Calculated properties

Ra₂ScSbO₆ (Fm-3m, cubic), Mg_Sc defect, 1 out of 4; r2SCAN+rVV10 (remark: doubtful); total magnetization of the cell 0.330 μB; largest on-site spin moment 0.031 μB
Pb6S4SeTe (Cm), neutral Pb vacancy (next to 3 S and 2 Te), 36-atom cell, from the pure elements; rVV10; formation enthalpy 2.1 eV